Calculated properties

DD-PBE0 run on interstitial O2 molecule in a-InGaZnO of composition In:Ga:Zn = 1:3:6, at a site beside a void where it rests at charge 0 as a triplet O2 molecule, with O bonded to Zn at 2.43 Å, and O bonded to no metal (remark: a learned potential made the glass; not checked against measurements, and a related check on crystals missed; one site in one model) finished: correlation energy U including structural relaxation = 0.60 eV
r2SCAN run on InGaZnO4 (R3m) with Ti on 11.1% of the Ga sites (1.4×10²¹ cm⁻³), crystal with Ga and Zn in separate layers, periodic array of neutral dopants, at the undoped r2SCAN lattice, no spin-orbit coupling (remark: not checked against measurements) finished: ratio of doped to pristine band group velocity at the Fermi level, with supercell folding corrected for = 0.84, band-unfolding weight on the Fermi surface = 78 %, site-projected band weight on Ti (Fermi surface) = 13 %, percentage contribution of the replaced atom to the undoped band at the Fermi level = 1.8 %
ωB97M-V//ωB97X-D3(BJ) run on gas-phase electron-impact dissociative ionization CuCl(PH3) + e⁻ → PH3⁺ + CuCl + 2e⁻ (remark: not checked against measurements) finished: minimum energy thermochemically required for the reaction at 0 K = 11.48 eV
optB86b-vdW on r2SCAN geometries run on TaC (Fm-3m, cubic), Ni in an interstitial position (remark: not checked against measurements) finished: E_sol(Ni) vs. bulk Ni = 4.64 eV